compound, system, method, remark, initial-state In 1s binding-energy shift (relative to its element's mean in the defect-free film) [eV], initial-state In 1s binding-energy shift (relative to the same atom without the defect) [eV]
a-InGaZnO4, "In atom (bonded to 6 O; to 5 O without the defect; 3.02 Å from the defect) at interstitial H (charge -1; as a hydroxyl; nearest metals In at 2.6 Å, Zn at 2.6 Å, Ga at 2.7 Å, Ga at 2.8 Å and In at 3.0 Å)", r2SCAN meta-GGA, "not checked against measurements; a learned potential made the glass; metals trap two of the electrons, and in HSE06 such forms are almost never as stable as charge +1; includes a lasting rearrangement of the glass; without the cell's charged background, about 0.2 eV higher per unit of positive charge; with the core hole its sign may differ", 0.08, 0.06